monoclinic AuBa4Pd (C2/c), (001) surface, film thickness 6.4 Å by optB88-vdW → calculated bandgap 0.00 eV